LDA gives a neutral Te-on-Cd antisite (site 2 of 6) in Cd6S2SeTe3 (P3m1) (36-atom cell, from the pure elements) (remark: doubtful: it includes the strain energy of another functional's geometry) a defect formation energy of 2.31 eV.
HSE gives a neutral Al-on-Cu antisite in Sc3Cu2Al (P4/mmm) (24-atom cell, from the pure elements) (remark: doubtful: it includes the strain energy of another functional's geometry) a defect formation energy of -0.28 eV.
GGA-PBEsol predicts that a neutral In vacancy in Hf3InN (Cmcm) (30-atom cell, from the pure elements) has a defect formation energy of 2.72 eV.
rev-vdW-DF2 gives the neutral Rh vacancy (V(Rh)) in Al3 Rh1 (P4₂/mnm) (Rh-rich environment, 32 atoms per supercell) (remark: doubtful: it includes the strain energy of another functional's geometry) a defect formation energy of 2.38 eV.
r²SCAN predicts that a neutral N vacancy (next to 4 Ga) in InGa2N2As (P3m1) (48-atom cell, from the pure elements) (remark: doubtful) has a defect formation energy of 1.40 eV.
HSE predicts that a neutral Al vacancy (site 2 of 3) in RuCo2Ni3Al6 (I4mm) (24-atom cell, from the pure elements) (remark: doubtful: it includes the strain energy of another functional's geometry) has a defect formation energy of 3.54 eV.
r2SCAN+rVV10+SOC gives a neutral Si-on-C antisite (site 4 of 4) in GeSiC (P1) (48-atom cell, from the pure elements) (remark: doubtful: it includes the strain energy of another functional's geometry) a defect formation energy of -0.70 eV.
PET-OMat-S (machine-learned potential) predicts that a neutral La-on-Ca antisite defect (La(Ca)) in Ca2 La1 N2 (R3̄m) (pure-element reservoirs, 35-atom supercell) (remark: doubtful: it includes the strain energy of another functional's geometry) has a defect formation energy of -0.72 eV.